Calculated properties

Calculations on rhodium interstitial in amorphous TiO₂ (q = +1, mean over supercells) with r2SCAN+rVV10 on r2SCAN geometries (remark: not checked against measurements; a learned potential made the glass) yield a migration barrier over 10 Å from the lowest-energy site of 2.21 eV.
With r2SCAN on r2SCAN+rVV10 geometries, we obtain for 2H-WSe₂ (P63/mmc) substitutionally doped with bromine to 3.2×10²⁰ cm⁻³ (1% of the selenium sites) (bulk layered host at its undoped r2SCAN+rVV10 lattice constants, regularly spaced neutral dopants, without spin-orbit effects) (remark: the same calculation in HSE06 missed its lab check) a calculated energy gap change due to doping, between the band edges of host character of -0.036 eV.